## rhombohedral CsLaS2 (space group R-3m)
r2SCAN+SOC results
calculated band-gap energy: 2.76 eV